Calculated properties

Electron carriers in Li$_4$Ba$_3$Sb$_4$ in Immm was studied in HSE06 + spin-orbit coupling, where its Seebeck coefficient S at T = 900 K and doping concentration 1e+18 cm⁻³ equals -8 uV/K, its Seebeck coefficient S at T = 900 K and doping concentration 1e+19 cm⁻³ equals -18 uV/K and its Seebeck coefficient S at T = 900 K and doping concentration 1e+20 cm⁻³ equals -85 uV/K.
Holes in CaAg4F6 in P1 was studied in HSE06 + spin-orbit coupling (remark: The holes are so heavy that they may hop rather than move in bands, which the calculation assumes), where its Seebeck coefficient S at T = 900 K and doping concentration 1e+18 cm⁻³ equals 843 uV/K, its Seebeck coefficient S at T = 900 K and doping concentration 1e+19 cm⁻³ equals 645 uV/K, its Seebeck coefficient S at T = 900 K and doping concentration 1e+20 cm⁻³ equals 446 uV/K and its Seebeck coefficient S at T = 900 K and doping concentration 1e+21 cm⁻³ equals 247 uV/K.
Within HSE06 + spin-orbit coupling, holes in the valence band of dithorium oxide phosphate in Cmce is found to have a Seebeck coefficient S at T = 900 K and doping concentration 1e+18 cm⁻³ of 781 uV/K, a Seebeck coefficient S at T = 900 K and doping concentration 1e+19 cm⁻³ of 583 uV/K, a Seebeck coefficient S at T = 900 K and doping concentration 1e+20 cm⁻³ of 385 uV/K and a Seebeck coefficient S at T = 900 K and doping concentration 1e+21 cm⁻³ of 194 uV/K.
Holes in BaCuScSe3 in Cmcm was studied in HSE06 + spin-orbit coupling, where its Seebeck coefficient S at T = 900 K and doping concentration 1e+18 cm⁻³ equals 609 uV/K, its Seebeck coefficient S at T = 900 K and doping concentration 1e+19 cm⁻³ equals 413 uV/K, its Seebeck coefficient S at T = 900 K and doping concentration 1e+20 cm⁻³ equals 232 uV/K and its Seebeck coefficient S at T = 900 K and doping concentration 1e+21 cm⁻³ equals 91 uV/K.
Within r2SCAN + spin-orbit coupling, holes in the valence band of hafnium titanate in P2/c is found to have a Seebeck coefficient S at T = 900 K and doping concentration 1e+18 cm⁻³ of 863 uV/K, a Seebeck coefficient S at T = 900 K and doping concentration 1e+19 cm⁻³ of 664 uV/K, a Seebeck coefficient S at T = 900 K and doping concentration 1e+20 cm⁻³ of 467 uV/K and a Seebeck coefficient S at T = 900 K and doping concentration 1e+21 cm⁻³ of 276 uV/K.
Within HSE06 + spin-orbit coupling, holes in the valence band of HZO in I4$_1$md is found to have a Seebeck coefficient S at T = 900 K and doping concentration 1e+18 cm⁻³ of 722 uV/K, a Seebeck coefficient S at T = 900 K and doping concentration 1e+19 cm⁻³ of 524 uV/K, a Seebeck coefficient S at T = 900 K and doping concentration 1e+20 cm⁻³ of 328 uV/K and a Seebeck coefficient S at T = 900 K and doping concentration 1e+21 cm⁻³ of 152 uV/K.
Holes in the valence band of PtAlTaO$_6$ in P4$_2$nm was studied in r2SCAN + spin-orbit coupling, where its Seebeck coefficient S at T = 900 K and doping concentration 1e+18 cm⁻³ equals 816 uV/K, its Seebeck coefficient S at T = 900 K and doping concentration 1e+19 cm⁻³ equals 628 uV/K, its Seebeck coefficient S at T = 900 K and doping concentration 1e+20 cm⁻³ equals 429 uV/K and its Seebeck coefficient S at T = 900 K and doping concentration 1e+21 cm⁻³ equals 229 uV/K.
Within r2SCAN + spin-orbit coupling, electron carriers in CuH$_{10}$C$_{10}$P$_2$O$_2$I in C2 is found to have a Seebeck coefficient S at T = 900 K and doping concentration 1e+18 cm⁻³ of -749 uV/K, a Seebeck coefficient S at T = 900 K and doping concentration 1e+19 cm⁻³ of -551 uV/K, a Seebeck coefficient S at T = 900 K and doping concentration 1e+20 cm⁻³ of -352 uV/K and a Seebeck coefficient S at T = 900 K and doping concentration 1e+21 cm⁻³ of -152 uV/K.
Within r2SCAN + spin-orbit coupling, holes in the valence band of yttrium chloride in C2/m is found to have a Seebeck coefficient S at T = 900 K and doping concentration 1e+18 cm⁻³ of 782 uV/K, a Seebeck coefficient S at T = 900 K and doping concentration 1e+19 cm⁻³ of 584 uV/K, a Seebeck coefficient S at T = 900 K and doping concentration 1e+20 cm⁻³ of 387 uV/K and a Seebeck coefficient S at T = 900 K and doping concentration 1e+21 cm⁻³ of 198 uV/K.
Holes in the valence band of titanium aluminum carbide 312 MAX phase was studied in HSE06 + spin-orbit coupling, where its Seebeck coefficient S at T = 900 K and doping concentration 1e+18 cm⁻³ equals 12 uV/K, its Seebeck coefficient S at T = 900 K and doping concentration 1e+19 cm⁻³ equals 12 uV/K, its Seebeck coefficient S at T = 900 K and doping concentration 1e+20 cm⁻³ equals 12 uV/K and its Seebeck coefficient S at T = 900 K and doping concentration 1e+21 cm⁻³ equals 15 uV/K.
Within r2SCAN + spin-orbit coupling, electron carriers in Y$_2$RhSbO$_7$ in Imma is found to have a Seebeck coefficient S at T = 900 K and doping concentration 1e+18 cm⁻³ of -687 uV/K, a Seebeck coefficient S at T = 900 K and doping concentration 1e+19 cm⁻³ of -492 uV/K, a Seebeck coefficient S at T = 900 K and doping concentration 1e+20 cm⁻³ of -301 uV/K and a Seebeck coefficient S at T = 900 K and doping concentration 1e+21 cm⁻³ of -141 uV/K.
Holes in the valence band of Cd$_5$Te$_4$Se in P3m1 was studied in HSE06 + spin-orbit coupling, where its Seebeck coefficient S at T = 900 K and doping concentration 1e+18 cm⁻³ equals 531 uV/K, its Seebeck coefficient S at T = 900 K and doping concentration 1e+19 cm⁻³ equals 358 uV/K, its Seebeck coefficient S at T = 900 K and doping concentration 1e+20 cm⁻³ equals 199 uV/K and its Seebeck coefficient S at T = 900 K and doping concentration 1e+21 cm⁻³ equals 84 uV/K.
Holes in the valence band of Zn$_2$InAsO$_6$ in C2/c was studied in r2SCAN + spin-orbit coupling, where its Seebeck coefficient S at T = 900 K and doping concentration 1e+18 cm⁻³ equals 896 uV/K, its Seebeck coefficient S at T = 900 K and doping concentration 1e+19 cm⁻³ equals 698 uV/K, its Seebeck coefficient S at T = 900 K and doping concentration 1e+20 cm⁻³ equals 499 uV/K and its Seebeck coefficient S at T = 900 K and doping concentration 1e+21 cm⁻³ equals 303 uV/K.
Electrons in ZrAs2O7 in C2/c was studied in HSE06 + spin-orbit coupling, where its Seebeck coefficient S at T = 900 K and doping concentration 1e+18 cm⁻³ equals -711 uV/K, its Seebeck coefficient S at T = 900 K and doping concentration 1e+19 cm⁻³ equals -513 uV/K, its Seebeck coefficient S at T = 900 K and doping concentration 1e+20 cm⁻³ equals -316 uV/K and its Seebeck coefficient S at T = 900 K and doping concentration 1e+21 cm⁻³ equals -128 uV/K.
Within r2SCAN + spin-orbit coupling, holes in the valence band of 3R-tungsten disulfide in R3m (remark: The undoped crystal's own electrons and holes change the coefficient by 10 μV/K or more up to 10¹⁸ per cm³ at 900 K, and the second set's often at heavier doping and lower temperature too. Those values hang on the gap, and on giving electrons and holes the same relaxation time. r2SCAN usually makes a gap too narrow. HSE06 gives these bands a gap of 1.45 eV) is found to have a Seebeck coefficient S at T = 900 K and doping concentration 1e+18 cm⁻³ of 545 uV/K, a Seebeck coefficient S at T = 900 K and doping concentration 1e+19 cm⁻³ of 390 uV/K, a Seebeck coefficient S at T = 900 K and doping concentration 1e+20 cm⁻³ of 202 uV/K and a Seebeck coefficient S at T = 900 K and doping concentration 1e+21 cm⁻³ of 85 uV/K.
Holes in the valence band of CdSb$_2$ in I4$_1$22 was studied in HSE06 + spin-orbit coupling, where its Seebeck coefficient S at T = 900 K and doping concentration 1e+18 cm⁻³ equals -90 uV/K, its Seebeck coefficient S at T = 900 K and doping concentration 1e+19 cm⁻³ equals 210 uV/K, its Seebeck coefficient S at T = 900 K and doping concentration 1e+20 cm⁻³ equals 315 uV/K and its Seebeck coefficient S at T = 900 K and doping concentration 1e+21 cm⁻³ equals 142 uV/K.
Electron carriers in Ba$_3$Sr$_3$Sb$_2$N$_2$ in P6$_3$/mmc was studied in HSE06 + spin-orbit coupling, where its Seebeck coefficient S at T = 900 K and doping concentration 1e+18 cm⁻³ equals -636 uV/K, its Seebeck coefficient S at T = 900 K and doping concentration 1e+19 cm⁻³ equals -440 uV/K, its Seebeck coefficient S at T = 900 K and doping concentration 1e+20 cm⁻³ equals -252 uV/K and its Seebeck coefficient S at T = 900 K and doping concentration 1e+21 cm⁻³ equals -101 uV/K.
Holes in the valence band of K$_3$(SeO$_4$)F in I4/mcm was studied in r2SCAN + spin-orbit coupling, where its Seebeck coefficient S at T = 900 K and doping concentration 1e+18 cm⁻³ equals 848 uV/K, its Seebeck coefficient S at T = 900 K and doping concentration 1e+19 cm⁻³ equals 650 uV/K, its Seebeck coefficient S at T = 900 K and doping concentration 1e+20 cm⁻³ equals 452 uV/K and its Seebeck coefficient S at T = 900 K and doping concentration 1e+21 cm⁻³ equals 252 uV/K.
Within HSE06 + spin-orbit coupling, holes in the valence band of Sr$_2$InAlS$_5$ in Cmc2$_1$ is found to have a Seebeck coefficient S at T = 900 K and doping concentration 1e+18 cm⁻³ of 816 uV/K, a Seebeck coefficient S at T = 900 K and doping concentration 1e+19 cm⁻³ of 618 uV/K, a Seebeck coefficient S at T = 900 K and doping concentration 1e+20 cm⁻³ of 420 uV/K and a Seebeck coefficient S at T = 900 K and doping concentration 1e+21 cm⁻³ of 226 uV/K.
Within HSE06 + spin-orbit coupling, holes in Ag2ZnGeTe4 in I-4 is found to have a Seebeck coefficient S at T = 900 K and doping concentration 1e+18 cm⁻³ of 376 uV/K, a Seebeck coefficient S at T = 900 K and doping concentration 1e+19 cm⁻³ of 386 uV/K, a Seebeck coefficient S at T = 900 K and doping concentration 1e+20 cm⁻³ of 210 uV/K and a Seebeck coefficient S at T = 900 K and doping concentration 1e+21 cm⁻³ of 82 uV/K.
Electrons in LaNbO3(TeO3) in P-1 was studied in r2SCAN + spin-orbit coupling (remark: The electrons are so heavy that they may hop rather than move in bands, which the calculation assumes), where its Seebeck coefficient S at T = 900 K and doping concentration 1e+18 cm⁻³ equals -804 uV/K, its Seebeck coefficient S at T = 900 K and doping concentration 1e+19 cm⁻³ equals -605 uV/K, its Seebeck coefficient S at T = 900 K and doping concentration 1e+20 cm⁻³ equals -407 uV/K and its Seebeck coefficient S at T = 900 K and doping concentration 1e+21 cm⁻³ equals -209 uV/K.
Holes in the valence band of Pb$_2$HgO$_2$Cl$_2$ in C2/m was studied in r2SCAN + spin-orbit coupling, where its Seebeck coefficient S at T = 900 K and doping concentration 1e+18 cm⁻³ equals 678 uV/K, its Seebeck coefficient S at T = 900 K and doping concentration 1e+19 cm⁻³ equals 480 uV/K, its Seebeck coefficient S at T = 900 K and doping concentration 1e+20 cm⁻³ equals 288 uV/K and its Seebeck coefficient S at T = 900 K and doping concentration 1e+21 cm⁻³ equals 129 uV/K.
Within HSE06 + spin-orbit coupling, holes in Ag2AuAsS4 in I-4 is found to have a Seebeck coefficient S at T = 900 K and doping concentration 1e+18 cm⁻³ of 370 uV/K, a Seebeck coefficient S at T = 900 K and doping concentration 1e+19 cm⁻³ of 574 uV/K, a Seebeck coefficient S at T = 900 K and doping concentration 1e+20 cm⁻³ of 384 uV/K and a Seebeck coefficient S at T = 900 K and doping concentration 1e+21 cm⁻³ of 195 uV/K.
Electrons in CaCO3-IIIb in P-1 was studied in HSE06 + spin-orbit coupling, where its Seebeck coefficient S at T = 900 K and doping concentration 1e+18 cm⁻³ equals -781 uV/K, its Seebeck coefficient S at T = 900 K and doping concentration 1e+19 cm⁻³ equals -582 uV/K, its Seebeck coefficient S at T = 900 K and doping concentration 1e+20 cm⁻³ equals -384 uV/K and its Seebeck coefficient S at T = 900 K and doping concentration 1e+21 cm⁻³ equals -190 uV/K.
Electron carriers in Zr$_4$O$_5$N$_2$ in I4cm was studied in r2SCAN + spin-orbit coupling, where its Seebeck coefficient S at T = 900 K and doping concentration 1e+18 cm⁻³ equals -616 uV/K, its Seebeck coefficient S at T = 900 K and doping concentration 1e+19 cm⁻³ equals -418 uV/K, its Seebeck coefficient S at T = 900 K and doping concentration 1e+20 cm⁻³ equals -226 uV/K and its Seebeck coefficient S at T = 900 K and doping concentration 1e+21 cm⁻³ equals -71 uV/K.
Within HSE06 + spin-orbit coupling, electron carriers in LaSbF$_8$ in P2$_1$/m is found to have a Seebeck coefficient S at T = 900 K and doping concentration 1e+18 cm⁻³ of -632 uV/K, a Seebeck coefficient S at T = 900 K and doping concentration 1e+19 cm⁻³ of -435 uV/K, a Seebeck coefficient S at T = 900 K and doping concentration 1e+20 cm⁻³ of -242 uV/K and a Seebeck coefficient S at T = 900 K and doping concentration 1e+21 cm⁻³ of -77 uV/K.
Within HSE06 + spin-orbit coupling, holes in the valence band of BaLaAuTeSe$_2$ in Cmcm is found to have a Seebeck coefficient S at T = 900 K and doping concentration 1e+18 cm⁻³ of 618 uV/K, a Seebeck coefficient S at T = 900 K and doping concentration 1e+19 cm⁻³ of 420 uV/K, a Seebeck coefficient S at T = 900 K and doping concentration 1e+20 cm⁻³ of 229 uV/K and a Seebeck coefficient S at T = 900 K and doping concentration 1e+21 cm⁻³ of 80 uV/K.
Electrons in BiMg2ScO6 in R3 was studied in r2SCAN + spin-orbit coupling, where its Seebeck coefficient S at T = 900 K and doping concentration 1e+18 cm⁻³ equals -604 uV/K, its Seebeck coefficient S at T = 900 K and doping concentration 1e+19 cm⁻³ equals -408 uV/K, its Seebeck coefficient S at T = 900 K and doping concentration 1e+20 cm⁻³ equals -224 uV/K and its Seebeck coefficient S at T = 900 K and doping concentration 1e+21 cm⁻³ equals -102 uV/K.
Within r2SCAN + spin-orbit coupling, electron carriers in Ba$_3$SnO in Imma (remark: The undoped crystal's own electrons and holes change the coefficient by 10 μV/K or more up to 10¹⁹ per cm³ at 300 K, up to 10²⁰ at 600 K and up to 10²⁰ at 900 K, and the second set's often at heavier doping and lower temperature too. Those values, of which some even have their sign reversed, hang on the gap, and on giving electrons and holes the same relaxation time. r2SCAN usually makes a gap too narrow. HSE06 gives these bands a gap of 0.02 eV) is found to have a Seebeck coefficient S at T = 900 K and doping concentration 1e+18 cm⁻³ of 25 uV/K, a Seebeck coefficient S at T = 900 K and doping concentration 1e+19 cm⁻³ of 14 uV/K, a Seebeck coefficient S at T = 900 K and doping concentration 1e+20 cm⁻³ of -79 uV/K and a Seebeck coefficient S at T = 900 K and doping concentration 1e+21 cm⁻³ of -113 uV/K.
Within r2SCAN + spin-orbit coupling, holes in the valence band of tantalum pentoxide in C2/m is found to have a Seebeck coefficient S at T = 900 K and doping concentration 1e+18 cm⁻³ of 806 uV/K, a Seebeck coefficient S at T = 900 K and doping concentration 1e+19 cm⁻³ of 607 uV/K, a Seebeck coefficient S at T = 900 K and doping concentration 1e+20 cm⁻³ of 410 uV/K and a Seebeck coefficient S at T = 900 K and doping concentration 1e+21 cm⁻³ of 219 uV/K.
Electron carriers in AgTiO(AsO$_4$) in C2/c was studied in r2SCAN + spin-orbit coupling, where its Seebeck coefficient S at T = 900 K and doping concentration 1e+18 cm⁻³ equals -761 uV/K, its Seebeck coefficient S at T = 900 K and doping concentration 1e+19 cm⁻³ equals -563 uV/K, its Seebeck coefficient S at T = 900 K and doping concentration 1e+20 cm⁻³ equals -367 uV/K and its Seebeck coefficient S at T = 900 K and doping concentration 1e+21 cm⁻³ equals -185 uV/K.
Electron carriers in Ca$_2$PdF$_6$ in Cmce was studied in HSE06 + spin-orbit coupling (remark: The electrons are so heavy that they may hop rather than move in bands, which the calculation assumes), where its Seebeck coefficient S at T = 900 K and doping concentration 1e+18 cm⁻³ equals -839 uV/K, its Seebeck coefficient S at T = 900 K and doping concentration 1e+19 cm⁻³ equals -640 uV/K, its Seebeck coefficient S at T = 900 K and doping concentration 1e+20 cm⁻³ equals -442 uV/K and its Seebeck coefficient S at T = 900 K and doping concentration 1e+21 cm⁻³ equals -239 uV/K.